Within transition-state theory on ωB97M-V//r2SCAN+rVV10, bis(cyclopentadienyl)ruthenium adsorbed on a full inhibitor layer of bis(dimethylamino)dimethylsilane (bound by SiMe2(NMe2)2 + H* → SiC4H12N* + C2H7N; 0.7 per nm²) on model SiOCH: methylated a-SiO2, 2.8 Si-CH3 nm⁻², 1.4 OH nm⁻² (surface cell area 1.45 nm², p = 10 Pa) (remark: not checked against measurements; one patch of a glass that a learned potential made; the slab may have a lower form; with estimated vibrations) is found to have a log10(equilibrium coverage) of the molecularly adsorbed species at 250 °C, as a fraction of sites and with reactions neglected of -6.5.